Calculations on monoclinic Na<sub>2</sub>DyHoS<sub>4</sub> in P2/m, no. 10 with r2SCAN yield a V/N of 22.4 Å³ per atom.

With r2SCAN, we obtain for Mn2WAl in P4/mmm an average volume of manganese atoms by Bader partitioning of 13.4 Å^3, an average volume of tungsten atoms by Bader partitioning of 18.2 Å^3 and an average volume of aluminum atoms by Bader partitioning of 9.3 Å^3.

Calculations on K2ZrSi3O9 in P63/m with r2SCAN yield a n(O 2p) per atom summed over filled states of 5.1 and an occupied O 2p band center relative to the valence band maximum of -2.27 eV.

With r2SCAN, we obtain for monoclinic Ca<sub>3</sub>Mg<sub>7</sub>Rh<sub>4</sub> in C2/m, no. 12 an interband imaginary permittivity ε″ at 0.5 eV of 91, an interband imaginary permittivity ε″ at 0.75 eV of 56, an interband imaginary permittivity ε″ at 1 eV of 41, an interband imaginary permittivity ε″ at 1.25 eV of 29, an interband imaginary permittivity ε″ at 1.5 eV of 23 and an interband imaginary permittivity ε″ at 2 eV of 15.

With r2SCAN+U, we obtain for orthorhombic Ni<sub>3</sub>O<sub>2</sub>(BO<sub>3</sub>) in Pbam, no. 55 a Ni 3d contribution to N(E<sub>F</sub>) in states per eV per Ni atom of 0.13, a B 2p contribution to N(E<sub>F</sub>) in states per eV per B atom of 0.006 and an O 2p contribution to N(E<sub>F</sub>) in states per eV per O atom of 0.15.

With r2SCAN+rVV10, we obtain for GdCBr in C2/m an elastic constant C<sub>44</sub> of 8.0 GPa, an elastic constant C<sub>55</sub> of 10.3 GPa, an elastic constant C<sub>66</sub> of 23.3 GPa, an elastic constant C<sub>15</sub> of -2.1 GPa, an elastic constant C<sub>25</sub> of 0.9 GPa and an elastic constant C<sub>35</sub> of 0.3 GPa.

With r2SCAN, we obtain for orthorhombic Au<sub>8</sub>Sn in Immm, no. 71 a zz component of the Sn electric-field-gradient tensor in its principal axis system of -0.86 ×10²¹ V/m² and an EFG asymmetry (Sn) of 0.55.

Calculations on orthorhombic La<sub>4</sub>Au<sub>3</sub>Ga in Pmm2, no. 25 with r2SCAN yield an E<sub>form</sub> of -0.81 eV atom⁻¹.